First-principles data

Compound; System; Theory; Remark; Result
transition state 1 in the aqueous-phase Ge–O scission of the GeO2 model cluster GeCl(OH)2-OGeH3 by H3PO4; "3 further explicit waters, etchant at 1 mol/L, associative path; at this point: Ge-O forms"; B3LYP-D4/C-PCM; -; "Ge–O(leaving group) distance 1.777 Å; imaginary frequency (absolute value) 65 cm^-1; forming Ge–O bond distance 2.609 Å; ∠(incoming group···central atom–leaving group) 81 degrees"
removal of one neutral bromine atom from gaseous BiBr3⁻ to leave BiBr2⁻; -; ωB97M-V//ωB97X-D3(BJ); not checked against measurements; dissociation energy at 0 K 2.42 eV
initially bare AlN(10-10) with 2.2 N per nm² removed and 3 Br put in place of each; simulation cell with a 0.93 nm² cross-section parallel to the surface; HSE06//r²SCAN+rVV10; -; "vacuum-referenced VBM of the slab's upper half -7.29 eV; conduction band edge of the slab's upper half on the absolute (vacuum) scale -2.83 eV"
splitting of a free CrI3 molecule into neutral CrI2 and I fragments; -; PBE0-D3(BJ)//ωB97X-D3(BJ); "not checked against measurements; includes a large, rough spin-orbit shift"; bond dissociation energy at 0 K 1.62 eV